DFT results

crystal & space group & system & method & remark & surface energy [J/m2] & measured \\
\hline
LaNiSi & I4_1md & (110) surface, 7.3 Å film & PBEsol & doubtful: it includes the strain energy of another functional's geometry & 1.3 & - \\
zinc-blende CdO & - & (110) surface, 14.6 Å film & PBE+D3(BJ) & doubtful: it includes the strain energy of another functional's geometry & 0.9 & CdO (Fm-3m): mean surface energy = 0.5 J/m² (rough surface enthalpy from heat of dissolution of powder, heat of solution calorimetry) \\
YSc2In2N5 & Imm2 & (010) surface, 6.9 Å film & LDA & - & 1.2 & - \\
Mg2CdZnO4 & R3m & (11-20) surface, 7.8 Å film & PBE & - & 1.3 & - \\
Fe3Ni & Cmmm & (010) surface, 5.8 Å film & WC & doubtful: it includes the strain energy of another functional's geometry & 2.6 & - \\
Na2LiGa3S3Se3 & P31m & (10-10) surface, 11.1 Å film & PBEsol & doubtful: it includes the strain energy of another functional's geometry & 0.1 & - \\
BaPb & Cmcm & (100) surface, 5.3 Å film & PBE & - & 0.6 & - \\
In2SeS & Pmn21 & (100) surface, 8.1 Å film & PBEsol+D3 & doubtful: it includes the strain energy of another functional's geometry & 0.6 & - \\
In3Sn & Cm & (010) surface, 11.0 Å film & PBE & doubtful: it includes the strain energy of another functional's geometry & 0.2 & - \\
MoIrCuAl6 & I4mm & (100) surface, 4.0 Å film & PBE & doubtful: it includes the strain energy of another functional's geometry & 1.3 & - \\
wurtzite GaP & - & (11-20) surface, 7.8 Å film & WC & doubtful: it includes the strain energy of another functional's geometry & 0.8 & GaP (F-43m): surface energy = 2 J/m² (single crystal, (111) face, indentation bend fracture) \\
ZrTiN2 & P-6m2 & (11-20) surface, 9.2 Å film & r2SCAN & doubtful: it includes the strain energy of another functional's geometry & 2.5 & - \\
CuSe2 & Pnnm & (100) surface, 7.5 Å film & PBE+D3(BJ) & doubtful: it includes the strain energy of another functional's geometry & 0.8 & - \\
ZrSi2 & Cmcm & (001) surface, 9.1 Å film & PET-OMat-S (machine-learned potential) & - & 1.5 & - \\
Ni3Al4 & C2/m & (001) surface, 4.6 Å film & LDA & doubtful: it includes the strain energy of another functional's geometry & 1.5 & - \\
MnMoO4 & P2/c & (001) surface, 9.5 Å film & LDA & not the ground state & 1.4 & - \\
L10 NiCu & - & (110) surface, 7.0 Å film & SevenNet-0 (machine-learned potential) & - & 1.7 & - \\
pyrite IrO2 & - & (110) surface, 5.2 Å film & r2SCAN & doubtful: it includes the strain energy of another functional's geometry & 2.2 & - \\
wurtzite InN & P63mc & (11-20) surface, 9.0 Å film & r2SCAN & - & 1.5 & - \\
Heusler TiRu2Al & Fm-3m & (110) surface, 4.3 Å film & PET-MAD-S 1.6 (machine-learned potential) & - & 2.7 & - \\
Co2Pd & P-3m1 & (11-20) surface, 5.1 Å film & PBEsol & doubtful: it includes the strain energy of another functional's geometry & 2.2 & - \\
LiC & Immm & (010) surface, 7.2 Å film & PET-MAD-S 1.6 (machine-learned potential) & - & 1.0 & - \\
HfZrSe4 & R-3m & (11-20) surface, 4.9 Å film & PBEsol & - & 0.0 & - \\
MgPbSSe & R3m & (11-20) surface, 8.1 Å film & revPBE & doubtful: it includes the strain energy of another functional's geometry & 0.2 & - \\
Ta2WMo2 & Fmmm & (010) surface, 9.1 Å film & LDA & doubtful: it includes the strain energy of another functional's geometry & 3.3 & - \\
VCr2O6 & P4_2/mnm & (001) surface, 12.8 Å film & rSCAN & doubtful: it includes the strain energy of another functional's geometry & 1.7 & - \\
PdSn4 & Ccce & (001) surface, 9.8 Å film & PBE & - & 0.6 & - \\
Ta2VN3 & P-62m & (10-11) surface, 7.2 Å film & LDA & doubtful: it includes the strain energy of another functional's geometry & 2.9 & - \\
RuNiSi2 & P2_1 & (100) surface, 9.1 Å film & PET-OMat-S (machine-learned potential) & - & 2.3 & - \\
HfGeO4 & Cmmm & (100) surface, 6.6 Å film & PET-OMat-S (machine-learned potential) & - & 0.6 & - \\
AgCu4Al5 & Cm & (010) surface, 4.1 Å film & PET-OMat-S (machine-learned potential) & - & 1.1 & - \\
PbCdTe2 & R-3m & (11-20) surface, 9.0 Å film & PET-OMat-S (machine-learned potential) & - & 0.1 & - \\